crystal & space group & system & theory & mean distance from Ag to its 6 nearest neighbours [Å] \\
\hline
NaAgCl2 & Pmmm, #47 & SL with (m, n) = (3, 3) & DFT (PBEsol) & 2.737 \\